Calculated properties

orthorhombic NiCu3O6 (Cmmm) / r2SCAN+rVV10 / theoretical bandgap: 0.0 eV
cubic Ta3MoC4 (Pm-3m) / optB88-vdW / theoretical bandgap: 0.0 eV
rhombohedral NbSnPtSe6 (R3) / HISS+SOC / theoretical bandgap: 0.0 eV
tetragonal BeCu2GeSe4 (I-42m) / r²SCAN (remark: doubtful: the gap is so narrow that the bands may be crossed or inverted) / theoretical bandgap: 0.0 eV
triclinic C6H4F4Br2P2 (P-1) / HSE06+D3 / theoretical bandgap: 3.7 eV
C10H6Se2 (P-1), at 1 GPa / TPSSh / theoretical bandgap: 2.8 eV
MnRu4Pb3 (I4/mmm), -0.8% biaxial strain in the (001) plane / PBEsol+DMFT / theoretical bandgap: 0.0 eV
triclinic MnNi4Au (P-1), at the lattice parameters of MnPd4Au / PBEsol / theoretical bandgap: 0.0 eV